rhombohedral lead cadmium tin sulfide Pb3CdSnS5 (#160), uniaxial strain ε = -1% along [0001]
functional: HSE06 hybrid DFT
cell length a: 4.137 angstrom
unit-cell parameter c: 50.02 angstrom
calculated density: 6.805 g/cc
mean NN distance: 2.888 angstrom
shortest Sn nearest-neighbour distance: 2.895 angstrom
maximum first-shell bond length around tin: 2.905 angstrom

tetragonal magnesium cadmium mercury selenide MgCd2HgSe4 (#121)
functional: PET-OMAD-S (machine-learned potential)
bulk modulus: 49 GPa

orthorhombic La2YHf intermetallic (#47)
functional: r2SCAN meta-GGA
average DOS within approximately ±0.2 eV of the Fermi level: 1.160 states/eV per atom
⟨vF⟩: 3.218 10⁵ m/s
polarization-averaged intraband plasma energy: 3.694 eV
direction-averaged resistivity scaling figure of merit (ρ0λ): 14.78 10⁻¹⁶ Ω m²

tetragonal CoCuSn2 intermetallic (#119)
functional: HSE06 hybrid DFT
calculated band-gap energy: 0.00 eV

HfTiN2 (Pmma)
functional: DFT (PBEsol)
bulk modulus: 280 GPa

hexagonal Cs4Rb2PAs (#187)
functional: PET-OMAD-S (machine-learned potential)
bulk modulus: 11 GPa

tetragonal magnesium zinc selenide Mg3ZnSe4 (#121)
functional: r2SCAN meta-GGA
cell length a: 5.881 angstrom
unit-cell parameter c: 11.74 angstrom
calculated density: 3.714 g/cc
mean NN distance: 2.509 angstrom

orthorhombic lanthanum scandium germanide La2ScGe2 (#71)
functional: DFT-LDA
average DOS within approximately ±0.2 eV of the Fermi level: 0.875 states/eV per atom

tetragonal Ca4AsSbO (#107)
functional: PET-OMat-S+D3(BJ) (machine-learned potential)
C44: 35.64 GPa
isotropic Poisson ratio (VRH): 0.213
polycrystalline longitudinal sound velocity: 5.323 km/s
S-wave velocity of the polycrystalline material: 3.214 km/s
Debye temperature (elastic): 368.4 K

tetragonal silver cadmium indium sulfide AgCd2InS4 (#121), P = 6 GPa
functional: evGW0@PBEsol
calculated band-gap energy: 1.71 eV

rhombohedral lead zirconium hafnium oxide Pb2ZrHfO6 (#160)
functional: r2SCAN meta-GGA
hole eff. mass (directional harmonic avg.): 0.900 m₀

tetragonal barium magnesium arsenide BaMg2As2 (#139)
functional: PET-OMAD-S (machine-learned potential)
C44: 14.29 GPa
isotropic Poisson ratio (VRH): 0.239
polycrystalline longitudinal sound velocity: 4.144 km/s
S-wave velocity of the polycrystalline material: 2.426 km/s
Debye temperature (elastic): 273.3 K

Ga6NP2As3 (P3m1)
functional: rev-vdW-DF2
remark: doubtful: it includes the strain energy of another functional's geometry
formation energy per atom: -0.23 eV/atom

K2ZnZrS4 (P2/m)
functional: r2SCAN meta-GGA
remark: without LO-TO splitting
ω_max(Γ): 330 cm^-1

HfRhNiCu (Pmmm), -0.8% biaxial strain in the (001) plane
functional: PET-OMat-S (machine-learned potential)
elastic strain energy: 1.738 meV atom⁻¹
mean in-plane normal stress in the tension-positive convention: -2.524 GPa

orthorhombic hafnium zirconium titanium nitride HfZrTi2N4 (#65)
functional: optB88-vdW
remark: doubtful: it includes the strain energy of another functional's geometry
formation energy per atom: -1.95 eV/atom

monoclinic CaCdC4N4S4 (#5)
functional: DFT (PBEsol)
isotropic shear modulus μ (Hill approximation): 5.74 GPa
modulus of elasticity (Hill average): 14.57 GPa
isotropic Poisson ratio (VRH): 0.269
polycrystalline longitudinal sound velocity: 2.767 km/s
S-wave velocity of the polycrystalline material: 1.555 km/s

monoclinic H4CrO2Br2 (#12)
functional: PBEsol+U
largest local magnetic moment (spin contribution): 3.833 Bohr magnetons

cubic sodium silver zirconium selenide NaAg3ZrSe4 (#215)
functional: DFT (PBEsol)
static relative permittivity: 7.4

orthorhombic magnesium zinc tin oxide MgZn2Sn3O6 (#42)
functional: r2SCAN meta-GGA
hole eff. mass (directional harmonic avg.): 0.704 m₀
largest normal-mode wavenumber at the simulation cell's Brillouin-zone center: 631.6 cm^-1
MgSnO2–ZnSnO2 mixing energy (I4mm endmembers as reference): 6.625 meV atom⁻¹

TaW2Ti (Pm)
functional: HSE12s
volume: 16.4 Å3/atom

tetragonal magnesium thallium antimonide MgTlSb (#129)
functional: r2SCAN meta-GGA
hole eff. mass (directional harmonic avg.): 0.252 m₀

orthorhombic Ag2CdSnS2Se2 (#42)
functional: PET-OMAD-S (machine-learned potential)
volume: 25.4 Å3/atom

CaCuO2 (P4/mmm)
functional: HSE06 hybrid DFT
formation energy per atom: -1.73 eV/atom